{"compound": "CaCu2AlS4", "space_group": "I-42m", "system": "neutral Al vacancy, 32-atom cell, from the pure elements", "method": "DFT (r2SCAN)", "formation energy E_f [eV]": 5.31}